Simulation summary

## B2CGd (space group I41/amd, No. 141)
r²SCAN results
magnetization M: 0.00 Bohr magnetons per atom

## Co3F8 (space group P2, No. 3)
r2SCAN+U results
formation energy: -2.15 eV atom⁻¹

## Al3C4Th2 (space group P3m1, No. 156)
GGA-PBE results
density: 7.42 g/cm^3
energy relative to competing phases: 95 meV per atom
cohesion energy: 6.23 eV atom⁻¹
total density of states (TDOS) at E_F: 0.19 per eV per atom

## KAg(CN)2 (space group R-3)
HSE06 results
calculated band gap E_g: 4.05 eV